Simulation summary

r2SCAN predicts that CoNiTe2O2 (space group P4mm, tetragonal) (remark: doubtful: the cell and its end members may not have kept one structure) has an E_mix (ref. NiTeO and CoTeO, both P4/nmm) of 12.85 meV atom⁻¹.